First-principles data

Compound; Symmetry; Functional; Electronic density of states near the Fermi level (within about 0.2 eV) [states/eV per atom]
AlB2; P6/mmm, no. 191; HSE06; 0.105